Calculated properties

crystal & case & functional & remark & result \\
\hline
Mn substituting for Co at the coincidence interface of Si-terminated CoSi2(111) with Ta-terminated WC-type TaN(0001) & A = 0.86 nm² per solute, coincidence lattice of 7:12 surface meshes, azimuthal rotation 10.9°, TaN strained by -2.2% and -2.2% & RPBE & not checked against measurements; an idealized interface, with no sites tried inside the TaN & E_seg,min (from a substitutional site in bulk CoSi2, negative if bound) -0.74 eV \\
substitutional S on the Co site at the coincidence-site interface of Si-terminated CoSi2(111) and elemental Ti(0001) & 0.86 nm² of interface per solute atom, supercell with 7:12 surface cells, rotation angle 10.9°, in-plane strains in Ti of -2.2% and -2.2% & r²SCAN & not checked against measurements; an idealized interface, with no sites tried inside the Ti; the partner has distorted; a lower, rearranged form isn't counted; may depend strongly on the coverage; the host has moments that may be an artifact; the interface was relaxed in a higher electronic state & E_seg,min (from a substitutional site in bulk CoSi2, negative if bound) 0.06 eV \\
substitution of Si by Mg at the coincidence interface formed by the Si-terminated (111) surface of CoSi2 and the (0001) surface of β-Si3N4 & substituting on the most open Si site, one solute atom per 0.49 nm², matched at 4:1 surface cells, rotated by 0°, Si3N4 strained by -1.2% and -1.2% & r²SCAN & not checked against measurements; an idealized interface, with no sites tried inside the Si3N4; depends on the coverage, as the cell is narrow & solute binding energy relative to a substitutional site in bulk CoSi2, negative if bound 0.02 eV \\
C substituting for Si at the coincidence CoSi2–w-AlN interface (Si-terminated CoSi2(111), N-terminated AlN(000-1)) & solute on an Si site 0.6 Å from the interface, one per 1.10 nm², 9:13 cell match, 13.9° rotation, AlN strain 0.7% and 0.7% & r²SCAN & not checked against measurements; an idealized interface, with no sites tried inside the AlN; may depend strongly on the coverage & solute binding energy relative to a substitutional site in bulk CoSi2, negative if bound -0.63 eV \\
substitutional Ti on the Si sublattice at the Σ9 (221)[1-10] symmetric tilt boundary of CaF2-type CoSi2 & one impurity atom per 1.27 nm² & r²SCAN & not checked against measurements; the solute relaxes over 1 Å off that site & E_seg,min (from a substitutional site in bulk CoSi2, negative if bound) -1.27 eV \\
Al on the Si sublattice at the coincidence interface of Si-terminated CoSi2(111) against a graphene bilayer & 1 solute per 1.10 nm², 3:7 surface-cell coincidence, twist 10.9°, graphene strain 0.1% and 0.1% & r2SCAN+rVV10 & not checked against measurements; an idealized interface, with no sites tried inside the graphene & E_seg,min (from a substitutional site in bulk CoSi2, negative if bound) -0.04 eV \\
Mn substituting for Co at the coincidence interface of Si-terminated CoSi2(111) with Ru(0001) & substituting for Co 1.4 Å from the interface plane, one solute atom per 0.86 nm², matched at 7:13 surface cells, rotated by 5.2°, Ru strained by 2% and 2% & r²SCAN & not checked against measurements; an idealized interface, with no sites tried inside the Ru & solute binding energy relative to a substitutional site in bulk CoSi2, negative if bound -0.57 eV \\